Computed values

PET-MAD-S 1.6 (machine-learned potential) gives tetragonal Y2Sb (P4/nmm, #129) a bulk modulus B of 59 GPa.